Task: estimate the r2SCAN+D4 result for Zn2Cd3Se2Te3 in Imm2 (at 2 GPa) (remark: doubtful).
Answer: relative permittivity ε_r (electronic contribution, averaged over directions) 7.263 and orientationally averaged refractive index in the long-wavelength limit 2.695

Q: What does optPBE-vdW give for SnV4Te8 in No. 216?
A: The formation energy per atom is -0.28 eV/atom.

Q: What does DFT (r2SCAN) give for ordered AgBTe1.5Se0.5 in No. 5?
A: The m_h* (harmonic average over directions) is 0.225 m_e and the largest normal-mode wavenumber at the simulation cell's Brillouin-zone center is 546.0 1/cm.

Q: What does AM05 give for Fe2Pb2OS2F2 in No. 139 (at 4 GPa)?
A: The net magnetization is 0.84 μB/atom.